1. non-crystalline In-Ga oxide of metal composition In:Ga = 2:1, O atom (bonded to 1 In and 2 Ga at 1.82 to 2.06 Å), sample 6, generated by quenching, no defect introduced: LAK on r2SCAN geometries (remark: such values missed their lab check; a learned potential made the glass) nuclear quadrupole coupling constant C_Q of ¹⁷O 4.51 MHz
2. non-crystalline In–Ga–Zn oxide with [In]:[Ga]:[Zn] = 3:1:2, O atom (bonded to 2 In and 1 Ga; 3.22 Å from the defect) at an O vacancy holding one H (charge +1; as H on metal; the missing O was bonded to 1 In and 2 Zn; nearest metals Zn at 1.9 Å, Zn at 2.0 Å, In at 2.1 Å, In at 3.3 Å and Ga at 3.4 Å): r²SCAN (remark: such values missed their lab check; a learned potential made the glass) nuclear quadrupole coupling constant C_Q of ¹⁷O 4.81 MHz, asymmetry η$_{Q}$ of the quadrupole coupling tensor 0.17